Q: What does ωB97M-V//r²SCAN+rVV10 give for H2S adsorbed on a free monolayer of MoS2 (coverage 0.72 per nm², intact) (remark: not checked against measurements)?
A: The adsorption energy (negative if bound) is -0.19 eV.

Task: estimate the r²SCAN with HSE06 band edges + a polaron self-interaction correction result for an Er_Al center in alpha-Al2O3 (space group R-3c) (dopant-favourable growth limit, (Δμ_Er, Δμ_Al) = (-8.33, -6.62) eV with respect to the elements) (remark: the guest's 4f shell is frozen; not checked against measurements).
Answer: formation energy with Fermi level at valence band top (charge +1) 1.66 eV